Calculated properties

compound	functional	spacing [Å]
SnO₂(110) covered by Cu(001)	r²SCAN+rVV10	1.48